Sr$_{2}$CaAu$_{2}$ (P4/mbm), neutral Au vacancy defect, 40 atoms per supercell, pure elements as reference; r2SCAN+SOC (remark: doubtful: it includes the strain energy of another functional's geometry); defect formation energy: 1.76 eV
Ti$_{2}$IrO$_{5}$ (C2/m), neutral Ti vacancy defect (site 1 of 2), 48 atoms per supercell, pure elements as reference; DFT (PBEsol); defect formation energy: 3.15 eV
Ru$_{2}$CoAl$_{3}$ (P4/nmm), neutral C interstitial, 24 atoms per supercell, pure elements as reference; GAM (remark: doubtful: it includes the strain energy of another functional's geometry); defect formation energy: 2.80 eV
CaLa$_{3}$Se$_{4}$ (Pm-3m), neutral Se on the Ca site, 32 atoms per supercell, pure elements as reference; PET-OMAD-S (machine-learned potential); defect formation energy: 1.11 eV
ordered Hf$_{0.5}$Ti$_{0.5}$Ir$_{2}$Zn (P4/mmm), neutral Ti on the Ir site, 32 atoms per supercell, pure elements as reference; optB88-vdW (remark: doubtful: it includes the strain energy of another functional's geometry); defect formation energy: 1.56 eV
InGa7As2Sb6 (P1), neutral Sb vacancy (site 2 of 6), 32-atom cell, from the pure elements; SG4 (remark: doubtful: it includes the strain energy of another functional's geometry); defect formation energy: 2.58 eV
La$_{2}$AgAl$_{7}$ (P4mm), neutral Al vacancy defect (site 4 of 5), 40 atoms per supercell, pure elements as reference; DFT (r2SCAN); defect formation energy: 1.09 eV
LaTa6Sn6 (P6/mmm), neutral La interstitial, 26-atom cell, from the pure elements; DFT (r2SCAN); defect formation energy: 2.76 eV
Ru$_{2}$Co$_{2}$CuAl$_{5}$ (P4/mmm), neutral Ru on the Al site (next to 6 Al, 4 Cu and 4 Ru), 40 atoms per supercell, pure elements as reference; SOGGA (remark: doubtful: it includes the strain energy of another functional's geometry); defect formation energy: 1.99 eV
ScCo$_{4}$Au (F-43m), neutral Co on the Sc site, 24 atoms per supercell, pure elements as reference; DFT (PBEsol); defect formation energy: 2.84 eV
Bi2Sb4Se3Te6 (P3m1), neutral Bi vacancy (next to 3 Se and 3 Te), 45-atom cell, from the pure elements; PET-OMat-S+D3(BJ) (machine-learned potential); defect formation energy: 1.85 eV
Sn$_{4}$BiTe$_{5}$ (R-3m), neutral Te vacancy defect (site 1 of 3), 30 atoms per supercell, pure elements as reference; vdW-DF-cx (remark: doubtful: it includes the strain energy of another functional's geometry); defect formation energy: 1.65 eV